First-principles data

- Fe4O13Sr6 in Cmmm, No. 65, O self-interstitial: r2SCAN+U volume change on inserting one O atom -4.4 Å³